First-principles data

MgO₃Zn₂ in I4̄m2, #119, +4.5% strain along the [001] axis, no transverse cell relaxation
functional: RPBE+D3
me*: 0.22 m0

zinc-blende CdS in F-43m, at 4 GPa
functional: PBE
direction-averaged hole mass mh (harmonic mean): 0.300 m0
observed: CdS (wurtzite, P63mc) at ambient pressure: hole mass = 0.8 m_e

CGeMo₂ in P6̄m2, #187
functional: PBEsol
ΘD (elastic): 581.6 K

TiCuAl4 in I4/mmm
functional: PBE
density of states within about 0.2 eV of the Fermi energy: 0.864 states/eV per atom

Na2LiY3S6 in C2/m
functional: LDA
E_form: -2.00 eV atom⁻¹

C₂HfSi in R3m, #160
functional: PET-OMat-S (machine-learned potential)
average volume per atom: 13.3 Å^3/atom

ClRbS₃ in R3m, #160
functional: r²SCAN
remark: doubtful
direction-averaged hole mass mh (harmonic mean): 3.072 m0

alpha-ditantalum carbide in P3̄m1, #164, under 9 GPa pressure
functional: PBEsol
ΔV/V0: -3.032 %